With LDA, we obtain for TlSe-type In0.5Ga0.5Te (+2% (110) biaxial strain) (remark: without LO-TO splitting) a highest Γ-point phonon frequency of 219 cm^-1.
Calculations on trigonal Ni2LaCaAs2 [P-3m1, no. 164] with PET-OMat-S (machine-learned potential) yield a G_VRH of 36.72 GPa, a modulus of elasticity (Hill average) of 95.36 GPa, a c11 of 150.2 GPa, a c12 of 79.49 GPa, a c13 of 42.11 GPa and a c33 of 106.6 GPa.
With HSE06+D3(BJ), we obtain for NbS2F2 [P-1] (at 1 GPa) a cell volume per atom of 15.6 Å3/atom.
With r²SCAN, we obtain for tetragonal NiRh2Co [I-4m2, no. 119] an E_form of 0.02 eV/atom.